DFT results

Ni$_{2}$CoSi$_{6}$ (I4/mmm); r²SCAN; calculated energy band gap: 0.0 eV